beryllium chloride (BeCl₂) in P3̄m1, #164, two-dimensional crystal, 4 layers by PBEsol+D3(BJ) => electron affinity (EA) 1.8 eV
IrCo, thin (001)-oriented layer, about 9 Å thick ({311} on the underlying cubic axes), with Al for the outermost Ir by DFT (PBEsol) => mean nearest-neighbour distance 2.438 Å, z_max − z_min of the atomic positions 6.999 Å, distance from a substituted site to the nearest host atom in the film 2.417 Å
LaYO2I2 in Imma by DFT (LDA) => VRH shear modulus G 24.18 GPa, polycrystalline Young's modulus (Hill) 59.13 GPa, maximum zone-centre phonon frequency ω_max of the modelled cell 559.3 1/cm, energy of mixing ΔE_mix (reference states: LaOI and YOI, both in space group P4/nmm) 12.10 meV per atom, Voigt-Reuss-Hill Poisson ratio ν_VRH 0.223
TiWBSe in P6̄m2, #187 by DFT (PBEsol) => density of states within about 0.4 eV of the Fermi energy 0.436 states/eV per atom